DFT results

Calculations on lithium chromium diphosphate (LiCrP₂O₇) in P2₁, #4 with r²SCAN+U yield a calculated smallest direct gap of 3.24 eV.
With DFT-HSE06, we obtain for VCu₂LaBa₂O₈ in P4/mmm, #123 a calculated smallest direct gap of 1.15 eV.
Calculations on SnSbO₂Br in Cmcm, #63 with DFT-HSE06 yield a calculated smallest direct gap of 2.64 eV, a calculated E_g (with SOC) of 2.21 eV and a calculated lowest direct bandgap including spin-orbit interaction of 2.61 eV.
Calculations on Pr₂SrSe₄ in I4̄2d, #122 with r²SCAN+rVV10 (remark: 4f levels left out) yield a calculated smallest direct gap of 2.10 eV.
With DFT-HSE06, we obtain for TaTlBr₆ in C2/c, #15 a calculated smallest direct gap of 2.53 eV, a calculated E_g (with SOC) of 2.43 eV and a calculated lowest direct bandgap including spin-orbit interaction of 2.43 eV.
Calculations on Ba3AsN in Pm-3m with DFT-HSE06 yield a calculated smallest direct gap of 0.64 eV, a calculated E_g (with SOC) of 0.59 eV and a calculated lowest direct bandgap including spin-orbit interaction of 0.59 eV.
Calculations on Rb3K2NpO6 in C2/m with DFT-HSE06 yield a calculated smallest direct gap of 3.35 eV, a calculated E_g (with SOC) of 2.93 eV and a calculated lowest direct bandgap including spin-orbit interaction of 2.95 eV.
Calculations on silver gallium ditelluride (AgGaTe₂) in P2₁/c, #14 with DFT-HSE06 yield a calculated smallest direct gap of 1.33 eV, a calculated E_g (with SOC) of 1.14 eV and a calculated lowest direct bandgap including spin-orbit interaction of 1.14 eV. As measured, AgGaTe2 (chalcopyrite, I-42d) has a band gap of 1.32 eV (298 K, direct) and a band gap of 1.32 eV (300 K).
Calculations on PaCrSi₂O₈ in I4̄m2, #119 with DFT-HSE06 yield a calculated smallest direct gap of 3.09 eV and a calculated E_g (with SOC) of 3.00 eV.
With DFT-HSE06, we obtain for ScHo₂Na₃Se₆ in C2/m, #12 (remark: 4f levels left out) a calculated smallest direct gap of 3.05 eV.
Calculations on BaSc₂P₄O₁₄ in P1̄, #2 with GW (G0W0 from r²SCAN) yield a calculated smallest direct gap of 8.78 eV, a Z(VBM) of 0.80, a QP weight at the CBM of 0.87, a calculated E_g (with SOC) of 8.74 eV and a calculated lowest direct bandgap including spin-orbit interaction of 8.78 eV.
Calculations on SrLaNpO6 in P-31c with DFT-HSE06 yield a calculated smallest direct gap of 3.01 eV, a calculated E_g (with SOC) of 2.67 eV and a calculated lowest direct bandgap including spin-orbit interaction of 2.68 eV.
Calculations on colusite-type TiCu₁₃Sb₃S₁₆ with DFT-HSE06 yield a calculated smallest direct gap of 0.90 eV.
Calculations on NiPO4 in Pnma with DFT-HSE06 yield a calculated smallest direct gap of 0.18 eV.
Calculations on auric fluoride (AuF₃) in P6₁22, #178 with GW (G0W0 from r²SCAN) yield a calculated smallest direct gap of 4.63 eV, a Z(VBM) of 0.73, a QP weight at the CBM of 0.74, a calculated E_g (with SOC) of 4.47 eV and a calculated lowest direct bandgap including spin-orbit interaction of 4.47 eV.
With DFT-HSE06, we obtain for CaGe₂F₆ in C2/c, #15 a calculated smallest direct gap of 5.59 eV and a calculated E_g (with SOC) of 5.41 eV.
With DFT-HSE06, we obtain for TmPr₂Tl₃Te₆ in C2/m, #12 (remark: 4f levels left out) a calculated smallest direct gap of 1.62 eV, a calculated E_g (with SOC) of 0.82 eV and a calculated lowest direct bandgap including spin-orbit interaction of 1.43 eV.
With DFT-HSE06, we obtain for AmFrTe₄ in P4/nbm, #125 a calculated smallest direct gap of 0.33 eV.
With DFT-HSE06, we obtain for InYCaCl₆ in P3̄1c, #163 a calculated smallest direct gap of 4.63 eV and a calculated E_g (with SOC) of 4.41 eV.
With DFT-HSE06, we obtain for Y₂CN₃Br in Cmmm, #65 a calculated smallest direct gap of 3.63 eV and a calculated E_g (with SOC) of 2.89 eV.
Calculations on Cr₄Mn₃AcO₁₂ in Im3̄, #204 with DFT-HSE06 yield a calculated smallest direct gap of 3.35 eV and a calculated E_g (with SOC) of 3.33 eV.
Calculations on scheelite-type HfSiO4 in I41/a with DFT-HSE06 yield a calculated smallest direct gap of 6.89 eV, a calculated E_g (with SOC) of 6.71 eV and a calculated lowest direct bandgap including spin-orbit interaction of 6.87 eV. In the lab, HfSiO4 (amorphous) shows a band gap of 6.0 eV.
Calculations on SnPbHg₂Cs₄ in Amm2, #38 with DFT-HSE06 yield a calculated smallest direct gap of 0.74 eV, a calculated E_g (with SOC) of 0.73 eV and a calculated lowest direct bandgap including spin-orbit interaction of 0.73 eV.
With r²SCAN+rVV10, we obtain for HfNpSe₄ in Imma, #74 a calculated smallest direct gap of 1.06 eV and a calculated E_g (with SOC) of 0.82 eV.
Calculations on ordered Rb₀.₇₅Na₀.₂₅Pb in Cmcm, #63 with DFT-HSE06 yield a calculated smallest direct gap of 0.78 eV, a calculated E_g (with SOC) of 0.58 eV and a calculated lowest direct bandgap including spin-orbit interaction of 0.76 eV.
Calculations on InLiCl₂ in Ima2, #46 with DFT-HSE06 yield a calculated smallest direct gap of 2.76 eV and a calculated E_g (with SOC) of 2.66 eV.
Calculations on Hg₂CaRb₃F₉ in P3̄m1, #164 with DFT-HSE06 yield a calculated smallest direct gap of 3.95 eV, a calculated E_g (with SOC) of 3.84 eV and a calculated lowest direct bandgap including spin-orbit interaction of 3.84 eV.
Calculations on C11H13BrN2O2 in P21 with DFT-HSE06 yield a calculated smallest direct gap of 4.18 eV and a calculated E_g (with SOC) of 4.18 eV.
With DFT-HSE06, we obtain for OsKH₂Cl₈ in P1̄, #2 a calculated smallest direct gap of 2.35 eV.
Calculations on LiAlPO₄F in P1̄, #2 with DFT-HSE06 yield a calculated smallest direct gap of 8.19 eV and a calculated E_g (with SOC) of 8.14 eV.
Calculations on CoSrLiF₆ in P2₁/c, #14 with r²SCAN+U yield a calculated smallest direct gap of 2.70 eV.
With DFT-HSE06, we obtain for Rb2SrU2S7 in I4/mmm a calculated smallest direct gap of 1.97 eV.